Calculated properties

[r2SCAN+U] BaPuBr6 (R-3): magnetic moment on the plutonium atom = 4.04 Bohr magnetons, magnetic moment on the bromine atom = -0.04 Bohr magnetons
[r²SCAN] CrZn4 (I4/m): magnetic moment on the chromium atom = 3.56 Bohr magnetons
[r²SCAN] NiSbF (Pmmn): magnetic moment on the nickel atom = 0.23 Bohr magnetons
[r²SCAN] Mn4CoRu (Cmmm): magnetic moment on the cobalt atom = 1.38 Bohr magnetons, magnetic moment on the ruthenium atom = 0.09 Bohr magnetons
[r²SCAN] ScNbCo4 (F-43m): magnetic moment on the scandium atom = -0.27 Bohr magnetons, magnetic moment on the niobium atom = -0.47 Bohr magnetons, magnetic moment on the cobalt atom = 1.46 Bohr magnetons
[r²SCAN] BaScCo4P4 (P4/mmm): magnetic moment on the scandium atom = 0.07 Bohr magnetons, magnetic moment on the cobalt atom = 0.65 Bohr magnetons
[r²SCAN] TiFeCo6 (P4/mmm): magnetic moment on the titanium atom = -0.70 Bohr magnetons, magnetic moment on the iron atom = 3.02 Bohr magnetons
[r2SCAN+rVV10] CeOI (P4/nmm): magnetic moment on the cerium atom = 0.94 Bohr magnetons